[LAK on r2SCAN geometries] amorphous In-Ga-Zn oxide (In:Ga:Zn = 1:4:1), Ga atom (bonded to 4 O; 3.57 Å from the defect) at an O vacancy holding one H (charge -1; as H on metal; the missing O was bonded to 1 In, 1 Ga and 1 Zn; nearest metals Ga at 1.5 Å, In at 1.8 Å, Zn at 2.3 Å, In at 3.4 Å and Ga at 3.6 Å) (remark: such values missed their lab check; a learned potential made the glass; metals trap two of the electrons, and in HSE06 such forms are almost never as stable as charge +1): NQCC C_Q for Ga-71 = 14.8 MHz
[HSE06 on r2SCAN geometries] amorphous Ga-Zn oxide (Ga:Zn = 1:1), Ga atom (with a share of the trapped electrons; neighbours O at 1.80 and 1.90 Å; H at 2.14 Å; nearest metal Zn at 2.35 Å; 1.85 Å from the defect) at an O vacancy holding one H (charge -1; as H on metal; the missing O was bonded to 2 Ga and 1 Zn; nearest metals Ga at 1.8 Å, Ga at 1.8 Å, Zn at 2.4 Å, Zn at 3.0 Å and Zn at 3.3 Å) (remark: such values missed their lab check; a learned potential made the glass; metals trap two of the electrons; the sign means little, as η is near 1): NQCC C_Q for Ga-71 = -52.5 MHz, EFG tensor asymmetry = 0.95
[LAK on r2SCAN geometries] amorphous GaZnO_x (Ga/Zn = 5/1), Ga atom (bonded to 4 O at 1.81 to 1.92 Å), defect-free, quenched sample 5 (remark: such values missed their lab check; a learned potential made the glass): NQCC C_Q for Ga-71 = 17.5 MHz
[r2SCAN] amorphous InGaO_x (In/Ga = 1/5), Ga atom (with a share of the trapped electrons; neighbours O at 1.88, 1.91 and 1.93 Å; nearest metal In at 2.63 Å; 2.63 Å from the defect) at interstitial H (charge -1; as a hydroxyl; nearest metals Ga at 2.5 Å, Ga at 2.5 Å, Ga at 2.6 Å, Ga at 2.6 Å and Ga at 2.9 Å) (remark: such values missed their lab check; a learned potential made the glass; metals trap two of the electrons, and in HSE06 such forms are almost never as stable as charge +1; includes a lasting rearrangement of the glass): NQCC C_Q for Ga-71 = -30.0 MHz, EFG tensor asymmetry = 0.30
[LAK on r2SCAN geometries] amorphous Ga-Zn oxide (Ga:Zn = 2:1), Ga atom (bonded to 4 O; 3.59 Å from the defect) at an O vacancy with one H 2.8 Å away (charge -1; as H on metal; the missing O was bonded to 2 Ga and 1 Zn; the metals nearest to the vacant site are Ga at 1.5 Å, Ga at 1.5 Å, Zn at 2.6 Å, Ga at 3.5 Å and Zn at 3.5 Å) (remark: such values missed their lab check; a learned potential made the glass; metals trap two of the electrons): NQCC C_Q for Ga-71 = -29.9 MHz
[LAK on r2SCAN geometries] a-In–Ga–Zn–O with cation ratio In:Ga:Zn = 1:2:1, Ga atom (bonded to 4 O; to 5 O without the defect; 2.26 Å from the defect) at an O vacancy (charge +2; the missing O was bonded to 1 In and 3 Ga; nearest metals In at 2.0 Å, Ga at 2.3 Å, Ga at 2.3 Å, Ga at 2.6 Å and Ga at 3.4 Å) (remark: such values missed their lab check; a learned potential made the glass; includes a lasting rearrangement of the glass): NQCC C_Q for Ga-71 = 16.4 MHz
[HSE06 on r2SCAN geometries] amorphous In-Ga-Zn oxide (In:Ga:Zn = 2:3:1), Ga atom (bonded to 5 O; 2.40 Å from the defect) at interstitial H (charge -1; as a hydroxyl; nearest metals Ga at 2.4 Å, Ga at 2.5 Å, In at 2.6 Å, Ga at 2.7 Å and In at 2.9 Å) (remark: such values missed their lab check; a learned potential made the glass; it may ionize in a larger cell; metals trap two of the electrons, and in HSE06 such forms are almost never as stable as charge +1): NQCC C_Q for Ga-71 = -22.3 MHz
[r2SCAN] amorphous InGaO_x (In/Ga = 1/1), Ga atom (bonded to 5 O; 2.78 Å from the defect) at interstitial H (charge +1; as a hydroxyl; nearest metals Ga at 2.5 Å, In at 2.7 Å, In at 2.7 Å, Ga at 2.8 Å and In at 3.1 Å) (remark: such values missed their lab check; a learned potential made the glass): NQCC C_Q for Ga-71 = -20.7 MHz, EFG tensor asymmetry = 0.60